First-principles data

formula & symmetry & case & functional & remark & m$_e$* [m_0] \\
\hline
silicon monoselenide & Cmc2$_1$ & atomically thin sheet, 1 monolayer & HISS & - & 0.30 \\
Ga$_4$SeS$_3$ & C2/m & - & rVV10 & - & 0.14 \\
MnTiO$_4$ & P2/c & - & GGA-PBEsol & not the ground state & 0.89 \\
TiZr$_2$HfS$_8$ & Pm & - & HISS & doubtful & 0.70 \\
HgAg$_2$SiSeTe$_3$ & Cm & - & HISS & - & 0.13 \\
AcFBrI & R3m & - & HSEsol & - & 0.63 \\
Ag$_2$Ba$_2$AsSb & P-6m2 & - & HISS & - & 0.10 \\
Zn4SSe2Te & Amm2 & - & r²SCAN & - & 0.15 \\
Cs2SnBr2Cl2I2 & Fmmm & - & M06-SX & - & 0.40 \\
W$_3$Se$_4$STe & P1 & - & GFN1-xTB (tight binding) & doubtful: it relaxed to a cell whose proportions differ from the given one's by over 8% & 0.52 \\
In4SiGeS10 & P1 & - & r²SCAN & - & 0.34 \\
TiBaS$_4$ & C2/c & - & HSE & doubtful & 2.15 \\
SnMg$_2$Ge$_2$O$_8$ & C2/m & - & r²SCAN & - & 0.33 \\
Bi$_3$Rh$_4$PS$_4$ & R3 & - & SCAN+rVV10 & - & 0.46 \\
SnSiO$_4$ & P6$_3$ & - & r²SCAN & - & 0.58 \\
Ca2CdI6 & P-31m & sheet, 1 layer & rVV10 & doubtful & 0.89 \\
GaCs$_6$BAs$_4$ & C2 & - & GGA-PBEsol & - & 0.32 \\
TaMg$_2$N$_3$ & C2/c & - & GGA-PBEsol & - & 0.58 \\
zinc silicate & I-42m & - & BEEF-vdW & - & 0.36 \\
SnPb$_2$CaTe$_4$ & P2/m & - & r²SCAN & doubtful & 0.14 \\
Al$_2$InP$_2$As & P6$_3$mc & - & r²SCAN & - & 0.32 \\
Pb$_6$S$_2$TeSe$_3$ & Cm & - & r²SCAN & doubtful & 0.16 \\
Al$_2$InScN$_4$ & C2/m & - & TM & - & 0.57 \\
Na$_4$RbI$_5$ & C2/m & - & r2SCAN+D3(BJ)-ATM & - & 0.30 \\
Zr$_2$Hf$_3$S$_4$Se$_6$ & Cm & - & EV93 & doubtful & 0.55 \\
MgRaSbH & P3m1 & - & SOGGA & - & 0.24 \\
rubidium lithium molybdate & P6$_3$ & - & r²SCAN & doubtful & 4.92 \\
Ga$_2$In$_2$TeSe$_2$S & Pm & - & rev-vdW-DF2 & - & 0.10 \\
Ta$_2$LiKO$_6$ & R3 & - & LDA & - & 1.07 \\
C3N2H4I & C2/m & sheet, 2 layers & LDA & - & 5.41 \\
ZrS$_2$Br$_2$ & P-1 & - & r2SCAN+D3(BJ)-ATM & doubtful & 2.67 \\
SnZrSe$_4$ & Cmc2$_1$ & atomically thin sheet, 2-layer slab & LDA & - & 0.48 \\